Computed values

Formula & Space group & System & Functional & Remark & Result \\
\hline
SrP4 & P21/c & neutral P vacancy (4-fold site), 30-atom cell & DSH & doubtful & calculated largest eigenvalue gap in the neighborhood of the Fermi level 0.720 eV \\
ordered Mg$_{0.375}$Zn$_{0.625}$Se$_{0.5}$Te$_{0.5}$ & Pm & substitutional Cd impurity at the Zn site ($\mathrm{Cd_{Zn}}$) (site 1 of 5), 1 of 10 replaced & r2SCAN & - & calculated largest eigenvalue gap in the neighborhood of the Fermi level 1.620 eV; calculated occupied-unoccupied gap 1.620 eV \\